{"compound": "Ag1 Au1 F2", "space_group": "R-3m", "method": "HSE06 hybrid DFT", "calculated bandgap energy [eV]": 0.4}